monoclinic hafnium oxide (P2_1/c, No. 14), N-Sn pair (N(O)–Sn(Hf)), q = 0, S = 1/2, 3-fold coordinated O site with a mean Hf–O distance of 2.08 Å, approximate C1 symmetry | HSE06 (remark: this charge is never the stable one) | total net spin on hafnium atoms -0.01 electrons | total net spin on nitrogen atoms 0.89 electrons | total net spin on oxygen atoms 0.12 electrons | total net spin on tin atoms 0.00 electrons
substitutional Ru on a Si site at the C54 TiSi2(001)/bcc Ta(110) coincidence interface, most stable site, one solute atom per 1.18 nm², matched at 6:15 surface cells, rotated by 10.7°, Ta strained by 1.6% and 0.2%, with a the shortest axis and c the longest | r2SCAN (remark: an idealized interface, with no sites tried inside the Ta) | nearest Si neighbour distance from the Ru solute 2.41 Å | nearest Ta neighbour distance from the Ru solute 2.75 Å | nearest Ti neighbour distance from the Ru solute 2.77 Å | Bader charge on the Ru solute atom -1.02 e | site volume of the Ru solute from Voronoi tessellation 14.9 Å3
Ga-doped m-Hf0.5Zr0.5O2 (P21/c), 12.5 cat% Ga, with 3.12% compensating O vacancies, in-plane lattice fixed to the polar phase's (001) plane at 0% biaxial strain, most stable orientation of this phase, one Hf14Zr14Ga4O62 special quasirandom structure | r2SCAN+rVV10 (remark: not checked against measurements) | energy relative to the polar orthorhombic Pca2_1 film -26.1 meV per formula unit
monoclinic ZrO2 (P21/c), C on O's site next to Y on Zr's site, charge 0, at a 3-fold site of O, C1 symmetry, local vibrational mode: the only one, mainly a stretch of O-C | HSE06 at r2SCAN's lattice (remark: its lab check passed, but had no case like this) | harmonic vibrational frequency 943 cm^-1
amorphous indium gallium zinc oxide with an atomic ratio of In:Ga:Zn = 2:1:3, In atom (with a share of the trapped electrons; neighbours O at 2.20, 2.23, 2.26 and 2.45 Å; nearest metal Zn at 2.65 Å; 3.23 Å from the defect) at interstitial H (charge -1; as a hydroxyl; nearest metals Zn at 2.5 Å, Zn at 2.6 Å, In at 2.8 Å, Ga at 3.0 Å and In at 3.2 Å) | LAK ΔSCF on r2SCAN geometries (remark: not checked against measurements; a learned potential made the glass; it may ionize in a larger cell; metals trap two of the electrons, and in HSE06 such forms are almost never as stable as charge +1; includes a lasting rearrangement of the glass; without the cell's charged background, about 0.2 eV higher per unit of positive charge) | E_B(In 3d) − ⟨E_B(In 3d, defect-free film)⟩ -0.65 eV
gas-phase reaction Sr(C5Me5)2 → Sr(C5Me5) + C5Me5 | a collision-limit estimate on ωB97M(2)//PBE0-D3(BJ) (remark: not checked against measurements) | upper-bound log10 k(p→∞) at 200 °C, with k in s⁻¹ -16.8 | upper-bound log10 k(p→∞) at 300 °C, with k in s⁻¹ -10.5 | upper-bound log10 k(p→∞) at 400 °C, with k in s⁻¹ -6.1
non-crystalline In-Ga oxide of metal composition In:Ga = 3:1, In atom (neighbours O at 2.12, 2.15, 2.18, 2.26 and 2.34 Å; H at 1.90 Å; nearest metal In at 3.22 Å; 1.9 Å from the defect) at two interstitial H from a split H2 (charge 0; as one H on metal and a hydroxyl; the metals nearest to either H are In at 1.9 Å, In at 2.4 Å, Ga at 2.4 Å, In at 2.5 Å and In at 2.9 Å) | HSE06 on r2SCAN geometries (remark: such values missed their lab check, which had only other elements; a learned potential made the glass) | ¹¹⁵In NMR quadrupolar coupling parameter C_Q 110 MHz | quadrupolar asymmetry 0.47
a single Ta adatom on monolayer 1T-ZrS2 | HSE06+D3(BJ)//r2SCAN+rVV10 (remark: the same calculation in r2SCAN+rVV10 missed its lab check on metal adatoms) | atomic adsorption energy with respect to the isolated atom (negative means binding) -5.823 eV
Rh(acac)3(ads) → Rh(CH3C(O)CHC(CH2)O)(acac)2(ads) + H(ads) on C2H5-precovered Rh(111) (3.2 C2H5/nm²), 1.57 nm² cell, acac: acetylacetonate | harmonic transition-state theory on RPBE//rev-vdW-DF2 (remark: may be too fast, as any rise to the separated fragments isn't counted; the reactant is unbound in this method, so this means little) | log10 of the forward rate constant in s⁻¹ at 200 °C 7.6 | log10 of the forward rate constant in s⁻¹ at 300 °C 8.6 | log10 of the forward rate constant in s⁻¹ at 400 °C 9.3
β-Si3N4(0001) functionalized with OH at 6.0/nm² and NH at 6.0/nm², band of the bend of OH bonded to Si (3 modes per cell) at the reacting site before the step O-H* + HfCl4 → O-HfCl3* + HCl, supercell cross-section 1.5 nm² | r2SCAN+rVV10 (remark: not checked against measurements) | IR intensity per cell with the field normal to the surface 77 km/mol
amorphous Ga-Zn oxide (Ga:Zn = 5:1), O atom (bonded to 2 Ga and 2 Zn; 3.08 Å from the defect) at an O vacancy (charge 0; the missing O was bonded to 3 Ga; nearest metals Ga at 1.2 Å, Ga at 1.7 Å, Ga at 2.6 Å, Ga at 3.1 Å and Ga at 3.1 Å) | r2SCAN (remark: such values missed their lab check; a learned potential made the glass; includes a lasting rearrangement of the glass) | nuclear quadrupole coupling constant C_Q of ¹⁷O 3.16 MHz | quadrupolar asymmetry 0.17
sapphire (alumina), Sc-on-Al substitution, lowest formation energy configuration for each q | r2SCAN (remark: not checked against measurements) | relaxation volume ΔV_rel of the 0 charge state 7.8 Å3 | dE_f/dε for biaxial strain in the (001) plane, tension positive, q = 0 -220 meV/% | strain derivative of the defect formation energy under uniaxial tension along [100], charge state 0 -78 meV/%
N on O's site in amorphous In-Zn oxide (In:Zn = 1:2), mean over sites | HISS (remark: a learned potential made the glass; not checked against measurements, and a related check on crystals missed; a single hole may be bound too weakly) | correlation energy U 0.03 eV
Be diffusion along the coincidence interface of Rh(111) with Al-terminated α-Al2O3(0001), matched at 3:1 surface cells, rotated by 30°, Al2O3 strained by -2.2% and -2.2% | RPBE (remark: the same calculation in r2SCAN missed its lab check; an idealized interface; the cell's two interfaces act on each other across the thin layer) | diffusion activation energy along [-101], including any defect formation 1.43 eV | diffusion activation energy along [1-21], including any defect formation 1.43 eV | activation energy difference relative to bulk diffusion, along the easiest direction -1.35 eV | activation energy in the easiest direction minus the bulk value, plus the segregation energy -3.14 eV
GaN with dual cation substitution by Sr (8.33%) and Hf (8.33%) in the layered-hexagonal (h-BN-type) phase, layers held planar, fully relaxed, single Ga40Sr4Hf4N48 SQS | r2SCAN (remark: not checked against measurements) | energy relative to the wurtzite phase 390.5 meV per formula unit
[Fe(NO3)(OH)(H2O)4] in water, octahedral, quintet, ligand bound by 1 O; ligand, in any protonation state: nitrate | B3LYP-D4/C-PCM with 12 explicit outer waters | average Fe–O(ligand) bond length 2.327 Å | Fe–O(H) bond length (avg.) 2.004 Å | average Fe–OH₂ bond length 2.195 Å | number of H-bonds donated to outer-shell waters 8 | number of solute–outer water hydrogen bonds with the solute as acceptor 7